First-principles data

clean InP(110) slab, Zn atom (in C2H5Zn; bonded to C, and to P of the surface) of the adsorbed product of the step ZnEt2 → ZnEt* + Et*, 0.68 nm⁻² coverage / r²SCAN+rVV10 (remark: the product may have lower forms) / bond length Zn-C: 1.94 Å / bond length Zn-P (to the surface): 2.24 Å / height above the adsorbate-free surface's top heavy atom: 1.0 Å